1. wurtzite AlN, defect pair of a Hf atom occupying an Al lattice site and a N monovacancy (Hf_Al–V_N), charge -1, spin 1/2, about C1 symmetry, nucleus: Al with 3 N at 1.93 to 1.95 Å, 2.83 Å from the atom with the most spin: r2SCAN on HSE06 geometries quadrupole coupling eQVzz/h of ²⁷Al -5.17 MHz, net spin on the atom (in its Voronoi cell) 0.166 electrons
2. α-Al2O3 (R-3c), N on O's site next to Y on Al's site, charge 0, spin 1/2, about C1 symmetry, nucleus: Al with 5 O at 1.86 to 2.01 Å and 1 N at 1.99 Å, 1.99 Å from the atom with the most spin: DD-PBE0 on HSE06 geometries quadrupole coupling eQVzz/h of ²⁷Al -4.75 MHz, net spin on the atom (in its Voronoi cell) 0.000 electrons